formula, space group, system, theory, remark, result
tetragonal Ti2Ba3O6, "I4/mmm, No. 139", -, GGA-PBEsol, without LO-TO splitting, highest zone-center phonon frequency 563 cm-1
Ru3Ir, Pmm2, -, r²SCAN, -, phonon-limited resistivity at 300 K 7.5 μΩ cm
tetragonal CdZr2Sc2, "I4/mmm, No. 139", -, GGA-PBEsol, -, formation energy -0.14 eV/atom
cubic GaAgSrCa, "F-43m, No. 216", -, GGA-PBEsol, -, formation energy -0.30 eV/atom
orthorhombic VCdCuO4, "Cmcm, No. 63", -, GGA-PBEsol, doubtful, mean electronic relative permittivity 6.578; long-wavelength refractive index (mean over directions) 2.565
TaWVC3, R3, -, r²SCAN, -, "density of states within about 0.2 eV of the Fermi level 0.760 states/eV per atom; Drude plasma energy (mean over directions) 4.524 eV; Drude plasma energy (in the basal plane) 4.791 eV; Drude plasma energy (along c) 3.937 eV; resistivity times mean free path, ρλ (mean over directions) 8.304 10⁻¹⁶ Ω m²; resistivity times mean free path, ρλ (in the basal plane) 7.417 10⁻¹⁶ Ω m²"
K2NiF4-type calcium orthosilicate, -, -, GGA-PBEsol, -, mean lattice thermal conductivity at 300 K 13.85 W/(m K); lattice thermal conductivity across the c axis at 300 K 15.24 W/(m K); lattice thermal conductivity along the c axis at 300 K 11.07 W/(m K); mean lattice thermal conductivity at 300 K with a single isotope of each element 14.02 W/(m K)
trigonal Cs2PbCl6 (caesium hexachloroplumbate(IV)), "P-3m1, No. 164", -, PET-OMat-S (machine-learned potential), -, formation energy -1.52 eV/atom
rhombohedral ScSiSe3, "R-3, No. 148", -, HSE06+D3(BJ), -, mean electron effective mass 0.71 m_e
Cd5S2Se3, R3m, -, PET-OMat-S+D3(BJ) (machine-learned potential), -, volume 27.2 Å³/atom
tetragonal BeNaAs, "P4/nmm, No. 129", -, LDA+SOC, doubtful, mean electron effective mass 0.46 m_e
tetragonal BiAgOSe, "P4/nmm, No. 129", -, optB86b-vdW, -, hole mass (harmonic mean over directions) 0.403 m_e
IrCoZnGa, F-43m, -, MACE-MPA-0 (machine-learned potential), -, volume 13.2 Å³/atom
Hf2MoIn, P4/mmm, at 4 GPa, r²SCAN, -, calculated band gap 0.00 eV
hexagonal Cu6LiGe, "P-6m2, No. 187", -, MACE-MPA-0 (machine-learned potential), -, shear modulus (Hill average) 28.83 GPa; Young's modulus (Hill average) 79.31 GPa; elastic constant C11 147.5 GPa; elastic constant C12 105.1 GPa; elastic constant C13 66.19 GPa; elastic constant C33 186.7 GPa
tetragonal AgK5O2S, "P4/mmm, No. 123", keeping the K5AuO2S lattice, HSE, without LO-TO splitting, highest zone-center phonon frequency 554 cm-1